Calculated properties

Task: estimate the B3LYP result for InGa2BN4 (space group P3m1).
Answer: theoretical direct band gap 2.484 eV

Q: What does SevenNet-0 (machine-learned potential) give for CaPbTi2O6 (space group No. 121)?
A: The minimum optical phonon frequency ω_min at the Γ point (imaginary modes negative) is -135.4 1/cm.

Task: estimate the PBEsol result for Ga4PN3 (space group No. 215) (on the lattice of Al4PN3).
Answer: incompressibility 185 GPa

Task: estimate the WC result for a freestanding sheet of As2Se3 (-2.4% uniaxial strain along a shortest lattice vector).
Answer: ionisation energy 4.98 eV

Q: What does PBE give for Al3InN4 (space group P-43m) (at 3 GPa)?
A: The average volume per atom is 11.6 A^3/atom.

Task: estimate the revTPSS result for MnH2O2 (space group P-3m1) (on the lattice of MgH2O2) (remark: doubtful).
Answer: harmonic mean of the directional hole effective masses 1.509 m_e

Q: What does HSE06@PBE give for a freestanding sheet of SnGeBi4Te8 (+2.4% biaxial strain in its plane)?
A: The theoretical E_gap is 0.86 eV.

Task: estimate the revPBE result for TaMoNbWN4 (space group No. 25) (+4.5% shear strain between [100] and [010]).
Answer: theoretical E_gap 0.00 eV

Task: estimate the EAM (force field) result for Pt4CuAl10 (space group No. 139) (-1.2% uniaxial strain along [110]).
Answer: strain energy per atom 0.323 meV atom⁻¹ and σ (uniaxial, tension positive) -0.534 GPa

Task: estimate the r2SCAN result for Cr3Si (space group No. 223) (+1% biaxial strain in the (110) plane).
Answer: DOS within ~0.2 eV of EF 0.662 states/eV per atom, strain energy per atom 3.786 meV atom⁻¹ and average in-plane normal stress (+ tensile, − compressive) 5.259 GPa

Task: estimate the PBE result for CoNiSi4 (space group R-3m) (+1.5% uniaxial strain along [11-20]).
Answer: DOS at EF 0.201 states/eV per atom, strain energy per atom 1.927 meV atom⁻¹ and σ (uniaxial, tension positive) 3.111 GPa

Q: What does PBEsol give for cubic perovskite SrFeO3 (space group No. 221) (spins ferromagnetic)?
A: The E_form is -2.11 eV/atom.